1. tetragonal Bi2 O2 Sr5 [P4/mmm]: MS0 ΔHf -1.80 eV/atom
2. Fe2CoPtB2 [Fmm2]: r2SCAN meta-GGA (remark: doubtful) ΔHf -0.15 eV/atom
3. orthorhombic Al1 Au1 Sr1 [Pnma]: DFT (PBEsol) ΔHf -0.62 eV/atom
4. SrSi7P10 [P1]: r2SCAN meta-GGA ΔHf -0.34 eV/atom
5. tetragonal S4 Zr5 [I4/m]: SCAN+rVV10 (remark: doubtful: it includes the strain energy of another functional's geometry) ΔHf -1.50 eV/atom
6. MnSn4Te5 [I4]: revTPSS (remark: doubtful: it includes the strain energy of another functional's geometry) ΔHf -0.26 eV/atom
7. monoclinic ordered Mg0.5Cd0.5I2 [P2/m]: rev-vdW-DF2 ΔHf -1.12 eV/atom
8. monoclinic Bi2 Cl1 S4 Sc1 [C2/m]: DFT (PBEsol) (remark: doubtful: it relaxed to a cell whose proportions differ from the given one's by over 8%) ΔHf -1.02 eV/atom
9. rhombohedral Ba1 H4 Ti1 [R-3m]: HSE06 hybrid DFT (remark: doubtful: it includes the strain energy of another functional's geometry) ΔHf -0.23 eV/atom
10. cubic Sn1 Ta3 [Pm-3n]: DFT (PBEsol) ΔHf -0.08 eV/atom
11. SrIr2In2 [P4/nmm]: HSE06 hybrid DFT (remark: doubtful: it includes the strain energy of another functional's geometry) ΔHf -0.31 eV/atom
12. orthorhombic GdCrO3: DFT (PBEsol) (remark: not the ground state) ΔHf -2.82 eV/atom